First-principles data

Formula	Space group	Method	Result	observed
KV2O5	P2_1/m	PBEsol	density 2.70 g/cm³; energy above competing phases 12 meV/atom	-
LiYF4	I4_1/a	r²SCAN+rVV10	density 4.05 g/cm³; energy above competing phases 1 meV/atom; cohesive energy 5.68 eV/atom	density = 3.99 g/cm³ (scheelite, 300 K)
Ruddlesden-Popper Rb2CdCl4	-	r²SCAN+rVV10	density 3.27 g/cm³; energy above competing phases 15 meV/atom; cohesive energy 3.11 eV/atom	-
AgAlS2	Pna2_1	r²SCAN+rVV10	density 3.93 g/cm³; energy above competing phases -58 meV/atom; cohesive energy 4.16 eV/atom	AgAlS2 (chalcopyrite, I-42d): density = 3.94 g/cm³
Sc3MoO7	C222_1	r²SCAN+U	density 4.54 g/cm³; energy above competing phases 78 meV/atom	-
K2Ni2Si2O7	C2/m	r²SCAN+U	density 3.37 g/cm³; energy above competing phases 63 meV/atom	-
Y6NiPt7	R-3	r2SCAN	density 11.47 g/cm³; cohesive energy 6.11 eV/atom; states at Fermi level 0.358 per eV per atom	-
Sc4GeP3	Pm-3m	r2SCAN	density 3.71 g/cm³; energy above competing phases 91 meV/atom; cohesive energy 5.17 eV/atom; states at Fermi level 0.26 per eV per atom	-
CoFeV6N8	P3m1	r2SCAN	density 6.56 g/cm³; energy above competing phases 57 meV/atom; cohesive energy 5.72 eV/atom; states at Fermi level 0.23 per eV per atom	-
Ca7Nb2O12	R32	MS2	density 3.86 g/cm³	-
Ca7La16BeSn8O48	R3	HSE06	density 6.16 g/cm³	-
CoNi2Se	P4/nmm	r2SCAN	density 7.29 g/cm³; energy above competing phases 57 meV/atom; cohesive energy 4.27 eV/atom; states at Fermi level 0.62 per eV per atom	-